Calculated properties

## reaction Ru(acac)2(CO)2* → Ru(acac)2(CO)* + CO* on Ru(0001) precovered with 5.7 NH per nm², 1.59 nm² cell, acac: acetylacetonate
RPBE//rev-vdW-DF2 results
TS energy shift, covered minus clean surface, gas-referenced: 0.92 eV